Calculated properties

DFT (PBEsol) gives the Ni(Al) defect in C11b Cr2Al (20% Ni doping) a near-Fermi-level density of states (DOS, window half-width ≈ 0.4 eV) of 0.884 states/eV per atom. rev-vdW-DF2 gives AlNi3Te4Br4 in P1, no. 1 a near-Fermi-level density of states (DOS, window half-width ≈ 0.4 eV) of 0.651 states/eV per atom. optB86b-vdW predicts that the N(C) defect in Nb4InC2Se in P-6m2, no. 187 (25% N doping) has a near-Fermi-level density of states (DOS, window half-width ≈ 0.4 eV) of 0.493 states/eV per atom. vdW-DF2 predicts that the La-Pd-Al-In compound LaPd4AlIn in I-4m2, no. 119 has a near-Fermi-level density of states (DOS, window half-width ≈ 0.4 eV) of 0.446 states/eV per atom and a ΔE_mix vs. I4/mmm LaPd4In2 and I4/mmm LaPd4Al2 of 17.74 meV atom⁻¹. LAK gives the magnesium copper silicide MgCuSi in P31m, no. 157 a near-Fermi-level density of states (DOS, window half-width ≈ 0.4 eV) of 0.373 states/eV per atom. DFT (PBEsol) predicts that ordered Sr0.5Ca1.5Pd2CuGe3 in Cm, no. 8 has a near-Fermi-level density of states (DOS, window half-width ≈ 0.4 eV) of 0.555 states/eV per atom, a maximum zone-centre phonon frequency ω_max of the modelled cell of 265.5 cm⁻¹ and a ΔE_mix vs. Amm2 Ca2Pd2CuGe3 and Amm2 Sr2Pd2CuGe3 of 2.430 meV atom⁻¹. DFT (PBEsol) predicts that Zn substituting for In in Ba5Pt2In in Fmmm (1 in 4) has a near-Fermi-level density of states (DOS, window half-width ≈ 0.4 eV) of 0.778 states/eV per atom. TPSS predicts that the neutral Zn(Ta) defect in Ta-Cu-Zn compound TaCu2Zn3 in P4/mmm, no. 123 (24 atoms per supercell) has a near-Fermi-level density of states (DOS, window half-width ≈ 0.4 eV) of 0.352 states/eV per atom.